{"formula": "CoNi14In7", "sg": "Cm", "xc": "DFT (r2SCAN)", "remark": "the magnetic order is undecided", "net spin moment [μB per atom]": 0.00}
{"formula": "monoclinic Na2LiVH6", "sg": "P2_1/c, No. 14", "xc": "DFT (r2SCAN)", "maximum magnetic moment on an individual atom [μB]": 1.28, "magnetisation μ0M [T]": 0.00, "E(lowest non-FM order) − E(FM) [meV per magnetic atom]": -2}
{"formula": "cubic Na3Rh4Si4", "sg": "I-43m, No. 217", "xc": "DFT (r2SCAN)", "formation energy [eV/atom]": -0.60}
{"formula": "cubic GdMgAg2", "sg": "Fm-3m, No. 225", "xc": "DFT (r2SCAN)", "formation energy [eV/atom]": -0.25}
{"formula": "tetragonal RbLi2PS4", "sg": "I-42m, No. 121", "xc": "HSEsol", "calculated band gap Eg [eV]": 3.45}
{"formula": "tetragonal V4FeB2P", "sg": "I4/mcm, No. 140", "xc": "DFT (r2SCAN)", "crystal density [g/cc]": 6.16, "ΔE vs. competing phases [meV atom⁻¹]": 25, "cohesive energy Ec [eV/atom]": 5.69, "density of states at the Fermi energy [per eV per atom]": 0.59}
{"formula": "orthorhombic VCrBC", "sg": "Cmcm, No. 63", "xc": "DFT (r2SCAN)", "mean atomic volume [Å³/atom]": 8.6}
{"formula": "Na2CoP2O7", "sg": "C2/c", "xc": "hybrid DFT (HSE06)", "maximum magnetic moment on an individual atom [μB]": 2.67, "magnetisation μ0M [T]": 0.00, "E(lowest non-FM order) − E(FM) [meV per magnetic atom]": -1}